Computed values

compound, symmetry, method, Debye temperature from elastic wave velocities [K]
IrAgS4, P2/m, r²SCAN, 331.3